DFT results

We ran GW (G0W0 from PBE) on BaCa2Sb2 in P-3m1 and found that its theoretical smallest direct gap is 2.283 eV.
When ordered AgCl0.5I0.5 in R-3m is calculated with MACE-MPA-0 (machine-learned potential), the volume is 25.6 Å³/atom.